| Compound | Symmetry | Functional | Result |
|---|---|---|---|
| monoclinic cesium potassium cerium sulfide (CsKCeS3) | C2/c, #15 | r²SCAN + spin-orbit coupling | spin splitting of the valence band 0.00 meV; α (VB spin splitting) 0.00 eV Å; CB spin splitting 0.00 meV; conduction-band spin-splitting coefficient α 0.00 eV Å |
| orthorhombic TaIBr3 | Immm, #71 | r²SCAN + spin-orbit coupling | spin splitting of the valence band 0.00 meV; α (VB spin splitting) 0.00 eV Å; CB spin splitting 0.00 meV; conduction-band spin-splitting coefficient α 0.00 eV Å |
| monoclinic ordered Cs0.4Rb0.6H | C2/m, #12 | r²SCAN + spin-orbit coupling | spin splitting of the valence band 0.00 meV; α (VB spin splitting) 0.00 eV Å; CB spin splitting 0.00 meV; conduction-band spin-splitting coefficient α 0.00 eV Å |
| Li2TiS3 | C2/m | r²SCAN + spin-orbit coupling | spin splitting of the valence band 0.00 meV; α (VB spin splitting) 0.00 eV Å; CB spin splitting 0.00 meV; conduction-band spin-splitting coefficient α 0.00 eV Å |
| tetragonal NH4KI2 | I41/amd, #141 | r²SCAN + spin-orbit coupling | spin splitting of the valence band 0.00 meV; α (VB spin splitting) 0.00 eV Å; CB spin splitting 0.00 meV; conduction-band spin-splitting coefficient α 0.00 eV Å |
| triclinic C12H9BrN2O2S | P-1, #2 | r²SCAN + spin-orbit coupling | spin splitting of the valence band 0.00 meV; α (VB spin splitting) 0.00 eV Å; CB spin splitting 0.00 meV; conduction-band spin-splitting coefficient α 0.00 eV Å |
| Rb2SiSe4 | C2/m | r²SCAN + spin-orbit coupling | spin splitting of the valence band 0.00 meV; α (VB spin splitting) 0.00 eV Å; CB spin splitting 0.00 meV; conduction-band spin-splitting coefficient α 0.00 eV Å |
| tetragonal YBi(AsO4)2 | I-4m2, #119 | r²SCAN + spin-orbit coupling | spin splitting of the valence band 0.00 meV; CB spin splitting 560 meV |